DFT results

r2SCAN+D4 predicts that a neutral Te vacancy in AlGeTe (R-3m) (Te-rich) has an energy of formation of 3.22 eV. DFT-r2SCAN gives a neutral vacant iron site (Va_Fe) in TmFe₄Si₂ (Pnnm) (Fe-rich conditions) an energy of formation of 1.59 eV. r2SCAN+rVV10 predicts that a neutral vacant selenium site (Va_Se) in W₃MoSe₈ (P6̄m2) (Se-rich conditions) has an energy of formation of 3.05 eV. r2SCAN+rVV10 gives a neutral vacant selenium site (Va_Se) in In₂Te₂Se (Cc) (Se-rich conditions) an energy of formation of 2.41 eV. r2SCAN+rVV10 predicts that a neutral vacant nitrogen site (Va_N) in Ca₂LaSnN (P4/mmm) (N-rich conditions) has an energy of formation of 3.68 eV. DFT-r2SCAN gives a neutral vacant oxygen site (Va_O) in Sc₃AlO₆ (R3̄) (O-rich conditions) an energy of formation of 7.01 eV. r2SCAN+rVV10 predicts that a neutral vacant tellurium site (Va_Te) in Sn₂Ge₄Te₇ (R3̄m) (Te-rich conditions) has an energy of formation of 0.89 eV. r2SCAN+U gives a neutral vacant oxygen site (Va_O) in orthorhombic LaFeO₃ (O-rich conditions) an energy of formation of 4.89 eV. DFT-r2SCAN gives a neutral vacant gallium site (Va_Ga) in Sm₂GaTe (R3̄m) (Ga-rich conditions) an energy of formation of 1.62 eV. DFT-r2SCAN gives a neutral vacant gallium site (Va_Ga) in Au₈Ga (Immm) (Ga-rich conditions) an energy of formation of 0.43 eV. DFT-r2SCAN gives a neutral N vacancy in Zr4TaN4 (I4/m) (N-rich) an energy of formation of 3.80 eV. r2SCAN+rVV10 gives a neutral vacant oxygen site (Va_O) in Ag₂SiO₃ (P2₁2₁2₁) (O-rich conditions) an energy of formation of 3.59 eV. DFT-r2SCAN gives a neutral vacant barium site (Va_Ba) in palmierite-type Ba₃(PO₄)₂ (Ba-rich conditions) an energy of formation of 9.78 eV. r2SCAN+rVV10 predicts that a neutral Te vacancy in BaTm2Te4 (Pnma) (Te-rich) has an energy of formation of 3.97 eV. DFT-r2SCAN predicts that a neutral vacant nitrogen site (Va_N) in antiperovskite Mn₃NiN (Pm3̄m) (N-rich conditions) has an energy of formation of 1.52 eV. DFT-r2SCAN predicts that a neutral Cu vacancy in AgCuCdGeSe4 (I-4) (Cu-rich) has an energy of formation of 0.34 eV.